Simulation summary

Crystal  Space group  Theory  Remark  Result
tetragonal zircon BiVO4  #141  r²SCAN  no self-trapped carrier was found  hole self-trapping energy 0.00 eV
wurtsalt ZnZrN2  -  r²SCAN+rVV10  no self-trapped carrier was found  hole self-trapping energy 0.00 eV
Hf3SnO8  #1  r²SCAN  -  hole self-trapping energy 0.612 eV; ε_STH − ε_VBM 1.72 eV
RbNdZnSe3  Cmcm  r²SCAN  no self-trapped carrier was found  hole self-trapping energy 0.00 eV
K2MgCl4  #139  r²SCAN  -  hole self-trapping energy 1.10 eV; ε_STH − ε_VBM 3.00 eV; hole polaron hopping barrier 0.21 eV
zinc-blende GaP  #216  r²SCAN+rVV10  no self-trapped carrier was found  hole self-trapping energy 0.00 eV
Tl2TeS4  #12  r²SCAN+rVV10  no self-trapped carrier was found  hole self-trapping energy 0.00 eV
GaAlN2  #156  r²SCAN+rVV10  no self-trapped carrier was found  hole self-trapping energy 0.00 eV
MgCdSi2Sb4  #82  r²SCAN  no self-trapped carrier was found  hole self-trapping energy 0.00 eV
Mg2ZnO3  #71  r²SCAN  -  hole self-trapping energy 0.41 eV; ε_STH − ε_VBM 1.08 eV; energy level above the VBM of a hole self-trapped on O 0.00 eV
Ag2HgSnTe2S2  #5  r²SCAN  no self-trapped carrier was found  hole self-trapping energy 0.00 eV
MgCdZn2Se4  #82  r²SCAN+rVV10  no self-trapped carrier was found  hole self-trapping energy 0.00 eV